Ti2RuNi2Pt5 (P4/mmm) / DFT (PBEsol) / frequency of the lowest Γ-point optical mode (negative values denote imaginary frequencies) 47.42 1/cm